With rev-vdW-DF2, we obtain for Mo(acac)3* → Mo(acac)2* + acac* on B-precovered Mo(110) (24.0 B/nm²) (1.75 nm² cell, acac: acetylacetonate) (remark: the search may have missed a lower arrangement of the layer; DFT didn't follow the whole path) a molybdenum-oxygen distance in the activated complex (bond being broken) of 2.06 Å, a magnitude of the imaginary vibrational wavenumber at the saddle point, slab kept rigid of 35 cm-1, a Bader charge on the adsorbate in the transition state (net) of 0.02 e and a change in forward activation energy on including zero-point energy of -0.04 eV.